DFT results

WMoS4, sheet by GGA-PBEsol -> VBM depth below vacuum 5.86 eV
rhombohedral Co1 Cu2 Ga1 Sc4 (R-3m, no. 166) by r²SCAN -> cell parameter a 4.569 Å, unit-cell parameter c 22.36 Å, calculated density 5.368 g/cm^3, average nearest-neighbour interatomic distance 2.721 Å, minimum first-shell coordination distance d_min of Ga 2.849 Å, longest Ga–neighbour distance in the first coordination sphere 3.194 Å
Hg6TeS3Se2, sheet, +0.8% biaxial strain in its plane by r²SCAN -> electron effective mass m* 0.24 m_e
trigonal S4 Se2 Ta1 W2 (P3m1, no. 156), +0.75% biaxial strain in the (0001) plane by rev-vdW-DF2 -> electronic density of states near the Fermi level (within about 0.2 eV) 0.306 states/eV per atom, elastic strain energy 1.486 meV/atom, average in-plane normal stress (+ tensile, − compressive) 1.796 GPa
triclinic Cl2 P1 (P-1, no. 2) by rev-vdW-DF2 -> electron effective mass m* 1.24 m_e
Sr2MgAg4Ga3 (P-4m2) by PET-OMAD-S (machine-learned potential) -> G_VRH 18.24 GPa, polycrystalline Young's modulus (Hill) 49.37 GPa, elastic constant C11 76.36 GPa, elastic constant C12 35.54 GPa, elastic constant C13 52.39 GPa, elastic constant C33 74.64 GPa
monoclinic Al7 Cu6 Ni1 (P2/m, no. 10) by GGA-PBEsol -> average volume per atom 12.7 Å^3/atom
Fe2Ni3Cu (P4/mmm), +1.5% biaxial strain in the (110) plane, other dimensions held by EAM (force field) -> elastic strain energy 4.503 meV/atom, average in-plane normal stress (+ tensile, − compressive) 4.108 GPa
tetragonal C2 Mn2 Y1 (I4/mmm, no. 139) by MACE-MPA-0 (machine-learned potential) -> ΔHf -0.31 eV per atom
monoclinic O1 Si2 Ti3 (C2/m, no. 12) by GGA-PBEsol -> lowest zone-center optical phonon frequency (negative if imaginary) -131.5 1/cm
hexagonal As2 Cu1 Eu2 Ni1 (P-6m2, no. 187) by GGA-PBEsol -> net magnetic moment μ 2.24 μB/atom
orthorhombic Cd2 S1 Se2 Zn1 (Cmc21, no. 36) by GGA-PBEsol -> calculated band gap Eg 0.90 eV
monoclinic Cs2 H2 Te1 (C2/c, no. 15), +2% biaxial strain in the (010) plane by r²SCAN -> average volume per atom 36.1 Å^3/atom
triclinic Al1 Te2 (P-1, no. 2) by HSE12s -> calculated band gap Eg 0.92 eV
trigonal Cr1 H6 Li1 Tl2 (P-3m1, no. 164) by GGA-PBEsol -> G_VRH 5.23 GPa, polycrystalline Young's modulus (Hill) 14.43 GPa, elastic constant C11 32.51 GPa, elastic constant C12 12.86 GPa, elastic constant C13 6.72 GPa, elastic constant C33 66.99 GPa
trigonal Co2 Mo1 Si4 W2 (P3m1, no. 156) by r²SCAN -> ΔHf 0.02 eV per atom